At the LAK on r2SCAN geometries level, an O atom (bonded to 2 In and 2 Zn; 3.23 Å from the defect) at an O vacancy (charge 0; the missing O was bonded to 1 In, 2 Ga and 1 Zn; nearest metals Ga at 1.5 Å, Zn at 1.7 Å, Ga at 2.4 Å, In at 2.5 Å and In at 3.5 Å) in InGaZnO4 (amorphous, quench rate = 270 K/ps) (remark: such values missed their lab check; a learned potential made the glass; the sign means little, as η is near 1) shows a NQCC C_Q for ¹⁷O of -2.13 MHz.
At the PBEsol level, the band of the O-H stretch of hydrogen-bonded OH bonded to two Al (the 2nd highest in wavenumber of 4 such; 3 modes per cell) at the reacting site before the step O-H* + O-MoF5* → (O)2MoF4* + HF (earlier: MoF6 binds at O-H and loses F as HF) on (0001)-oriented α-Al2O3 with a hydroxylated surface (15.3 bridging OH sites/nm²) (cell area 1.4 nm²) (remark: not checked against measurements) shows an integrated IR absorption intensity per cell, polarised along the surface normal of 110 km/mol.
According to transition-state theory on optB88-vdW//r2SCAN+rVV10, the reaction C2H3O2* + NH3 → AcOH + NH2* at a full inhibitor layer of acetic acid (bound by AcOH → C2H3O2* + ½ H2; 7.6 per nm²) on Ru(0001) (clean surface) (1.57 nm² supercell, gas pressure 10 Pa) (remark: r2SCAN+rVV10 missed its lab check on layers' densities and losses; includes a rearrangement of the surface) has an Arrhenius activation energy of the reaction from the adsorbed state at 250 °C of 1.24 eV and a log10(k/s⁻¹) from the adsorbed state at 250 °C of 1.9.
According to harmonic transition-state theory on optB88-vdW//rev-vdW-DF2, surface decomposition of Mo(NO)* to Mo* + NO* over Mo(111) (remark: the same calculation in rev-vdW-DF2 missed its lab check on barriers; only an estimate, as no saddle converged) has a log10 of the rate constant of the forward reaction in s⁻¹ at 200 °C of 10.2, a log10 of the rate constant of the forward reaction in s⁻¹ at 300 °C of 10.7, a log10 of the rate constant of the forward reaction in s⁻¹ at 400 °C of 11.0 and a base-10 logarithm of the per-site reverse rate constant in s⁻¹ at 300 °C and unit coverages of 8.8.
At the ωB97M-V//ωB97X-D3(BJ) level, the complex of SnCl3I with AlClI2 formed when SnCl4 and AlI3 exchange ligands in the gas phase (calculated as a singlet) (remark: not checked against measurements) shows a H − H(separated reactants) at 298 K of -75.4 kJ/mol.
At the r2SCAN on r2SCAN+rVV10 geometries level, one NH3 molecule in PSG with a 1:8 P:Si atomic ratio (modeled as Si32P4O74) (guest in the most stable position of one cell, its centre 2.22 Å from the nearest atom of the empty glass, nearest guest–host pair H–O at 1.91 Å) (remark: not checked against measurements; the glass is a bond-switching model) shows an E_sol (vs. free gas, < 0 if bound) of -0.51 eV.
At the ωB97M-V without VV10//ωB97X-D3(BJ) level, gaseous Sc(SH)2 (name: bis(sulfanyl)scandium) (remark: not checked against measurements) shows a mean electronic polarisability at zero frequency of 14.5 Å³.
According to DD-PBE0 on HSE06 geometries, a C_O-Ga_Si pair in α-quartz SiO2 in P3221 (charge -1, spin 1, about C1 symmetry, nucleus: C with 1 Si at 1.77 Å and 1 Ga at 1.89 Å, part of the defect and with the most spin) has a ¹³C isotropic hyperfine parameter a_iso of 111 MHz, a dipolar part of the ¹³C hyperfine interaction, (A∥ − A_iso)/2 of -36.2 MHz and a Voronoi spin population of the atom of 1.724 electrons.
At the HISS level, near-interface O vacancy in Al2O3/Ge(001) (1.4 Å into the amorphous Al2O3 from interface 1, the upper (001) face of Ge against Al2O3, at a site bonded to 1 Al + 1 Ge, Fermi level at the VBM of Ge, against O2 molecules) (remark: one site in one model; includes a wider rearrangement of the stack; not converged with the cell's size; a lower structure may be missing; not checked against measurements) shows a formation energy of the defect with charge q = +2 of 2.10 eV.
According to harmonic transition-state theory on rev-vdW-DF2, the reaction Ni(NO)* → Ni* + NO* on Si-terminated NiSi2(111) (remark: this method missed its lab check on barriers) has a log10 of the rate constant of the forward reaction in s⁻¹ at 200 °C of 6.1, a log10 of the rate constant of the forward reaction in s⁻¹ at 300 °C of 7.0 and a log10 of the rate constant of the forward reaction in s⁻¹ at 400 °C of 7.6.
According to PBEsol ΔSCF on r2SCAN+rVV10 geometries, a Cl atom (bonded to Mo; one of 2 alike) of intact adsorbed MoO2Cl2 on fluorinated (-111) face of monoclinic-phase HfO2 carrying 18.3 fluorine atoms per square nanometer (adsorption density 0.76 nm⁻²) (remark: not checked against measurements; the surface is metastable, as it has a lower form; a bond of the surface opens) has an E_B(Cl 2p3/2) − E_B(Cl 2p3/2, Cl bonded to Mo in MoO2Cl2 gas) of -0.51 eV.
At the TASK on r2SCAN geometries level, magnesium-doped InP (F-43m) with a dopant concentration of 3.1×10²⁰ atoms/cm³ (1.56% of the indium replaced) (neutral dopants in a periodic supercell, lattice constants fixed at the undoped r2SCAN+rVV10 values, without SOC) (remark: not checked against measurements) shows an E_F depth below E_V (undoped host in the RBA, same hole density p) of 0.116 eV and a density of states at E_F with the host bands unperturbed and E_F shifted to give the same hole concentration of 4e+21 per eV per cm³.